Simulation summary

BaGeF6 (barium fluorogermanate) [R-3m] | HSE | calculated lowest direct bandgap 8.56 eV
Na2PdAs2 [Cmcm] | HSE | calculated lowest direct bandgap 1.08 eV
TiSb2S5 [P2] | HSE | calculated lowest direct bandgap 1.86 eV
NaLiHg2Cl6 [Pmc21] | HSE | calculated lowest direct bandgap 3.92 eV
RbInCrF4 [Cccm] | r2SCAN+U | calculated lowest direct bandgap 1.56 eV
SrIn2Te2Cl2 [P3m1] | HSE | calculated lowest direct bandgap 1.91 eV
AgIO3 [R-3] | HSE | calculated lowest direct bandgap 3.93 eV; vs expt.: AgIO3 (Pca21): band gap = 3.4 eV (approximate value)
Eu2(CO3)F2 [Fmm2] | r²SCAN | calculated lowest direct bandgap 1.02 eV
TlBa2TaO6 [C2/m] | r²SCAN | calculated lowest direct bandgap 2.91 eV
MnFeO3 [C2] | r2SCAN+U | calculated lowest direct bandgap 1.47 eV
Ca2CdAsP [Cmc21] | HSE | calculated lowest direct bandgap 1.80 eV
CuN2I [Pmn21] | HSE | calculated lowest direct bandgap 3.16 eV
RbZnP3O9 [R3] | r²SCAN | calculated lowest direct bandgap 5.82 eV
PtI3Cl [P-1] | HSE | calculated lowest direct bandgap 1.27 eV
RaBaTe2 [P4/mmm] | HSEsol | calculated lowest direct bandgap 1.65 eV | ρ_calc 6.83 g/cc
SrAgP [P63/mmc] | HSEsol | calculated lowest direct bandgap 0.66 eV | ρ_calc 5.52 g/cc
ZnS2 [Pa-3] | HSE | calculated lowest direct bandgap 2.86 eV
Au3SBr [R3m] | HSE06+D3 | calculated lowest direct bandgap 3.02 eV | ρ_calc 9.55 g/cc | decomposition energy (negative if stable) 137 meV atom⁻¹
Ca2MgMoO6 [R3] | r2SCANh | calculated lowest direct bandgap 4.12 eV | ρ_calc 3.99 g/cc | decomposition energy (negative if stable) 80 meV atom⁻¹
TiBAsO6 [P-1] | HSE | calculated lowest direct bandgap 5.24 eV | ρ_calc 3.87 g/cc | decomposition energy (negative if stable) 42 meV atom⁻¹
AlSnF6 [R-3] | r²SCAN | calculated lowest direct bandgap 0.79 eV
MgAu2O4 [I41/amd] | HSE | calculated lowest direct bandgap 3.43 eV
LiCuSe [P4/nmm] | HSE | calculated lowest direct bandgap 1.81 eV
Rb3InHfO5 [C2/m] | r²SCAN | calculated lowest direct bandgap 3.05 eV
rock-salt manganese monosulfide | r2SCANh | calculated lowest direct bandgap 3.29 eV | ρ_calc 4.13 g/cc; vs expt.: density = 3990 kg/m³, or 3.99 g/cm³ (298 K)
Y(OH)S·H2O [Pmm2] | HSE | calculated lowest direct bandgap 4.33 eV
NaCa3ScS5 [Cm] | HSE | calculated lowest direct bandgap 3.45 eV
NaFeF3 (sodium iron trifluoride) [Cmcm] | HSE | calculated lowest direct bandgap 4.07 eV
Hg4SF2 [C2] | r2SCAN+D4 | calculated lowest direct bandgap 1.29 eV
CsCdScS3 [R3m] | HSE | calculated lowest direct bandgap 3.25 eV
ordered Ba0.5Sr0.5F2 [P4mm] | HSE | calculated lowest direct bandgap 8.60 eV
Tl4TeO3 [P-1] | r2SCAN+rVV10 | calculated lowest direct bandgap 1.08 eV